Compound	Case	Method	Remark	Result
a-SiO$_2$ with a surface OH coverage of 4.1 per nm²	(cyclopentadienyl)tris(dimethylamido)hafnium adsorbed on a full inhibitor layer of butylphosphonic acid (bound by BuPO3H2 + OH* → PC4H10O3* + H2O; 3.4 per nm²), less one molecule per cell,, cell footprint 1.45 nm²	transition-state theory on optB88-vdW//r2SCAN+rVV10	not checked against measurements; one patch of a glass that a learned potential made; the slab has a lower form; with estimated vibrations	Arrhenius activation energy for molecular desorption (250 °C) 1.29 eV; log10 of the molecular desorption rate constant in s⁻¹ at 150 °C 3.7; log10 of the molecular desorption rate constant in s⁻¹ at 250 °C 6.7; log10 of the molecular desorption rate constant in s⁻¹ at 350 °C 8.7
clean tungsten (110) surface	HfCl4 adsorbed on a full inhibitor layer of 3-hexyne (bound by hexyne → C6H9* + ½ H2; 3.4 per nm²), less one molecule per cell,, cell footprint 1.48 nm²	transition-state theory on rev-vdW-DF2//r2SCAN+rVV10	not checked against measurements; with estimated vibrations	Arrhenius activation energy for molecular desorption (250 °C) 0.41 eV; log10 of the molecular desorption rate constant in s⁻¹ at 150 °C 11.5; log10 of the molecular desorption rate constant in s⁻¹ at 250 °C 12.5
amorphous Si3N4 with 4.3 NH2 and 4.3 NH per nm²	tetrakis(dimethylamido)hafnium adsorbed on a full inhibitor layer of 1,2,4-triazole (bound by triazole + NH2* → C2H2N3* + NH3; 3.4 per nm²), less one molecule per cell,, 1.16 nm² cell	transition-state theory on r2SCAN+rVV10	not checked against measurements; one patch of a glass that a learned potential made; the slab has a lower form; with estimated vibrations	Arrhenius activation energy for molecular desorption (250 °C) 1.28 eV; base-10 logarithm of the Arrhenius A factor for non-dissociative desorption in s⁻¹ at 250 °C 22.4; log10 of the molecular desorption rate constant in s⁻¹ at 150 °C 7.1; log10 of the molecular desorption rate constant in s⁻¹ at 250 °C 10.0; log10 of the molecular desorption rate constant in s⁻¹ at 350 °C 12.0
a-HfO$_2$ with a surface OH coverage of 6.7 per nm²	bis(ethylcyclopentadienyl)ruthenium adsorbed on a full inhibitor layer of (dimethylamino)trimethylsilane (bound by SiMe3(NMe2) + H* → SiC3H9* + C2H7N; 2.5 per nm²), less one molecule per cell,, cell footprint 1.19 nm²	transition-state theory on r2SCAN+rVV10	not checked against measurements; one patch of a glass that a learned potential made; with estimated vibrations	Arrhenius activation energy for molecular desorption (250 °C) 0.94 eV; base-10 logarithm of the Arrhenius A factor for non-dissociative desorption in s⁻¹ at 250 °C 18.2; log10 of the molecular desorption rate constant in s⁻¹ at 150 °C 7.0; log10 of the molecular desorption rate constant in s⁻¹ at 250 °C 9.2; log10 of the molecular desorption rate constant in s⁻¹ at 350 °C 10.6
clean ruthenium (0001) surface	(cyclopentadienyl)tris(dimethylamido)hafnium adsorbed on a full inhibitor layer of hexafluoroacetylacetone (enol) (bound by Hhfac → C5HO2F6* + ½ H2; 2.5 per nm²), cell footprint 1.57 nm²	transition-state theory on optB88-vdW//r2SCAN+rVV10	not checked against measurements; with estimated vibrations	Arrhenius activation energy for molecular desorption (250 °C) 0.93 eV; log10 of the molecular desorption rate constant in s⁻¹ at 150 °C 8.0; log10 of the molecular desorption rate constant in s⁻¹ at 250 °C 10.1; log10 of the molecular desorption rate constant in s⁻¹ at 350 °C 11.5
a-Al$_2$O$_3$ with a surface OH coverage of 7.2 per nm²	MoOCl4 adsorbed on a full inhibitor layer of aniline (bound by aniline + OH* → C6H6N* + H2O; 4.5 per nm²), cell footprint 1.11 nm²	transition-state theory on HSE06-D3(BJ)//r2SCAN+rVV10	not checked against measurements; its electronic state is in doubt; one patch of a glass that a learned potential made; the adsorbed precursor is ionized, so this holds only at about one per cell; the slab has a lower form; with estimated vibrations	Arrhenius activation energy for molecular desorption (400 °C) 0.60 eV; log10 of the molecular desorption rate constant in s⁻¹ at 250 °C 10.5; log10 of the molecular desorption rate constant in s⁻¹ at 400 °C 11.8; log10 of the molecular desorption rate constant in s⁻¹ at 550 °C 12.6